Simulation summary

r2SCAN+D3(BJ) run on GeSSe in P3m1, trigonal (remark: doubtful: the gap is so narrow that the bands may be inverted) finished: electron effective mass = 0.33 m_e
PBE+D3(BJ) run on ZrHfS4 in P2/m, monoclinic, +2% (100) biaxial strain (remark: doubtful) finished: electron effective mass = 0.66 m_e